DFT results

Task: estimate the r²SCAN result for triclinic C<sub>36</sub>H<sub>30</sub>Se<sub>6</sub> (space group No. 2).
Answer: theoretical smallest direct gap 1.382 eV

Q: What does WC give for cubic ZnFe<sub>3</sub>S<sub>4</sub> (space group No. 215) (remark: not the ground state; doubtful)?
A: The volume is 15.0 Å³ per atom.

Task: estimate the rMS-RPBEl result for tetragonal AuZn<sub>8</sub> (space group No. 139).
Answer: density of states within about 0.2 eV of the Fermi level 0.313 states/eV per atom

Q: What does DSH give for orthorhombic C<sub>2</sub>Cl<sub>6</sub>Br<sub>5</sub>SeTa (space group No. 36) (remark: doubtful: the k-mesh, or the interpolation on it, may be too coarse)?
A: The theoretical band gap is 4.84 eV.

Task: estimate the PET-OMat-S (machine-learned potential) result for FeCoPd4 (space group P21/m).
Answer: shear modulus (Hill average) 60.80 GPa, Young's modulus (Hill average) 153.1 GPa, Poisson's ratio (Hill average) 0.259, longitudinal speed of sound in a polycrystal 4.210 km/s, transverse speed of sound in a polycrystal 2.402 km/s and elastic Debye temperature 328.2 K

Task: estimate the LDA result for orthorhombic MoRu<sub>4</sub>Al<sub>3</sub> (space group No. 65) (Cmmm atomic arrangement with 42% mixed pairs) (remark: doubtful: it includes the strain energy of another functional's geometry).
Answer: energy relative to the I4/mmm order -2.750 meV/atom

Q: What does HSE give for rhombohedral In<sub>3</sub>Ga<sub>4</sub>P<sub>6</sub>As (space group No. 160) (ε<sub>biax</sub> = +3% in the (0001) plane)?
A: The strain normal to the (0001) plane is -1.458 %.

Q: What does LDA give for cubic V<sub>3</sub>CuN (space group No. 221)?
A: The lowest optical phonon at the zone centre (negative if imaginary) is 177.1 cm⁻¹.